Calculated properties

Formula  Space group  Method  Magnetic moment [μB/atom]
MnNi<sub>2</sub>Ir<sub>6</sub>  P-1  r²SCAN  0.00